Formula; Symmetry; System; Method; Remark; Result
orthorhombic dimanganese boride; -; -; r²SCAN; In frozen waves, with the same functional and other k-points, the mode nearest to the one at 73 cm⁻¹ lies at 84, so that frequency is doubtful; "pressure coefficient of the highest-frequency mode 4.0 cm-1/GPa; mode Grüneisen parameter γ of the highest optical phonon 1.38; minimum mode Grüneisen parameter γ_min (ω ≥ 50 cm-1) 0.68; K_0 222 GPa"
cesium potassium palladium fluoride CsK2PdF5; No. 127; electrons as charge carriers; r2SCAN with spin–orbit coupling; The electrons are so heavy that they may hop rather than move in bands, which the calculation assumes; "S (900 K, doping 1e+18 cm⁻³) -810 uV/K; S (900 K, doping 1e+19 cm⁻³) -612 uV/K; S (900 K, doping 1e+20 cm⁻³) -412 uV/K; S (900 K, doping 1e+21 cm⁻³) -207 uV/K"
As1 Cd1 Cs1 O4; No. 11; -; r²SCAN; -; "rms vibrational amplitude of cesium along a single axis at T = 0 K 0.049 Å; rms vibrational amplitude of cadmium along a single axis at T = 0 K 0.042 Å; rms vibrational amplitude of arsenic along a single axis at T = 0 K 0.041 Å; rms vibrational amplitude of oxygen along a single axis at T = 0 K 0.067 Å"
Ag3 F3 Mo1 O3; No. 146; free holes; r2SCAN with spin–orbit coupling; -; "(S²σ/τ)_max at room temperature 13 ×10¹⁰ W/(m K² s); (S²σ/τ)_max at T = 600 K 19 ×10¹⁰ W/(m K² s); (S²σ/τ)_max at T = 900 K 19 ×10¹⁰ W/(m K² s)"